DFT results

crystal & space group & case & theory & remark & magnetization M [Bohr magnetons per atom] & lab value \\
\hline
Ba6FeCoC8 & P-1 & - & r²SCAN & - & 0.10 & - \\
CoPtCuAl3 & Pmm2 & - & HSE06 & - & 0.34 & - \\
SrFeCr2O8 & P-3m1 & +2% uniaxial strain along [11-20], other dimensions held & LDA & - & 0.33 & - \\
FeAl & Pm-3m & - & r2SCAN+SOC & - & 0.40 & - \\
USb2 & P4/nmm & +1.5% uniaxial strain along [100], other dimensions held & r²SCAN & - & 0.00 & - \\
CuAu-type NiPt & - & +1.2% biaxial strain in the (100) plane & r²SCAN & - & 0.64 & unstrained NiPt (disordered, Fm-3m): saturation moment per atom = 0.25 μB (disordered, vibrating sample magnetometer) \\
SnMn2SeS2 & C2/m & - & GGA-PBEsol & not the ground state & 0.80 & - \\
VSn2PtSe8 & P-3m1 & - & rev-vdW-DF2 & - & 0.10 & - \\